DFT results

1. defect chalcopyrite ZnGa₂Te₄ [I4̄]: r²SCAN+rVV10 theoretical minimum vertical gap between the valence and conduction bands 1.58 eV [experimental value: band gap = 1.35 eV (defect chalcopyrite, 298 K)]
2. Ce2Fe12P7 [P-6]: DFT (r2SCAN) mean atomic volume 12.5 Å3/atom
3. ThCu4Al8 [I4/mmm], (101) surface: DFT (r2SCAN) surface energy 1.21 J m-2
4. Sr₂MgTeO₆ [C2/m]: DFT (r2SCAN) dominant Raman peak position (shifts > 50 cm⁻¹) 781 cm⁻¹, Raman scattering efficiency of the strongest peak above 50 cm⁻¹ 202.4 10⁻⁹ per cm and steradian, total Raman dS/dΩ (non-LO modes with ω > 50 cm⁻¹) 322.9 10⁻⁹ per cm and steradian, fraction of the total integrated Raman intensity in the strongest peak 63 %, highest zone-centre vibrational wavenumber excluding the longitudinal-optical (LO) shift 781 cm⁻¹
5. In₂Se₃ [P3̄m1]: hybrid DFT (HSE06) theoretical minimum vertical gap between the valence and conduction bands 1.17 eV [experimental value: In2Se3 (phase not stated): smallest direct gap = 1.42 eV (direct)]
6. NaSr₄B₃N₆ [Im3̄m]: DFT (r2SCAN) theoretical bandgap energy 2.48 eV
7. TiNi₇ [P4/mmm]: DFT (r2SCAN) mean atomic volume 11.0 Å3/atom
8. TiV₆Mo₃ [P2₁/m]: DFT (r2SCAN) formation enthalpy -0.07 eV per atom
9. Zr₆PtSb₂ [P6̄2m]: Ziman's formula (on r²SCAN's electron-phonon coupling, with PBEsol's spin-orbit correction) r2SCAN phonon-limited temperature coefficient of resistivity α at 300 K with any correction for spin-orbit coupling 0.356 % per K
10. triclinic NiV₂O₆: hybrid DFT (HSE06) (remark: with a line 70% as strong at 924 cm⁻¹) ω of the strongest Raman mode in HSE06 1063 cm⁻¹
11. InNbS₂(0001) [P6̄m2]: DFT (r2SCAN) surface energy 0.10 J m-2
12. galena (PbS) [Fm3̄m], (100) surface plane: r²SCAN+rVV10 ionization potential 4.40 eV [experimental value: PbS (Fm-3m): ionisation energy = 5 eV (photoemission threshold)]
13. olivine-type LiInSiO₄(010): DFT (r2SCAN) (remark: may be polar) surface energy 1.47 J m-2
14. anti-Ruddlesden–Popper Ca₄As₂O [I4/mmm]: PBEsol, on the structure from r²SCANh, of the electrons alone, at long wavelengths refractive index n (PBEsol) 2.857, optical birefringence from the PBEsol functional 0.143
15. Hf₂ZrN₄ [Cmcm]: r²SCAN+rVV10 ρ 10.05 g/cc, formation energy with respect to competing phases -4 meV atom⁻¹, cohesive energy of the solid 7.44 eV per atom
16. SrRuO₄ [I4₁/a]: Meep, on r²SCAN with the gap of HSE06 extinction ratio of the wire grid at 248 nm 18.8 dB, WGP transmission T (λ = 248 nm) 52 %
17. La₂In₃Bi₃ [Pmmm]: r²SCAN+rVV10 mean atomic volume 28.9 Å3/atom
18. α-MgPd3 [I4/mmm]: DFT (r2SCAN) ρ 9.39 g/cc, formation energy with respect to competing phases -9 meV atom⁻¹, cohesive energy of the solid 3.97 eV per atom, electronic DOS g(EF) 0.94 per eV per atom
19. AgHgAsO₄ [Fdd2], gap: own, wavelength: 248, period: 100, width: 30, height: 150: r²SCAN, with independent particles optical constant n of the film at a wavelength of 248 nm 2.06, film k at 248 nm 0.58
20. CuHg₂AlSe₄ [I4̄]: DFT (r2SCAN) mean atomic volume 25.2 Å3/atom
21. CrV₂Te₄ [Cm]: DFT (r2SCAN) largest local moment 3.33 μB, magnetic polarization J 0.54 T, abs(P(EF)) 95 %, FM stabilisation energy against the most favourable competing order 22 meV per magnetic atom
22. LaYTe3 [Pnma]: DFT (r2SCAN) formation enthalpy -1.78 eV per atom
23. ordered BeTe₀.₆Se₀.₄ [C2]: hybrid DFT (HSE06) theoretical minimum vertical gap between the valence and conduction bands 3.24 eV
24. LuZrN₂ [R3̄m]: the bands' velocities (r²SCAN, with PBEsol's spin-orbit correction) ħω_p (r2SCAN, incl. any SOC correction) 6.37 eV